Simulation summary

Task: estimate the WC result for TiTe₃ (space group P2₁/m) (remark: doubtful: it includes the strain energy of another functional's geometry).
Answer: formation energy from the elements -0.52 eV atom⁻¹